First-principles data

When nitrogen substituting for oxygen in amorphous InGaZnO₄ (at an O site originally bonded to Ga at 1.93 Å, Zn at 1.95 Å, Ga at 1.97 Å) is calculated with HISS (remark: a learned potential made the glass; not checked against measurements, and a related check on crystals missed; a single hole may be bound too weakly; one site in one model), the transition level below conduction band (0/-1) is 0.59 eV and the transition level above valence band (0/-1) is 2.97 eV.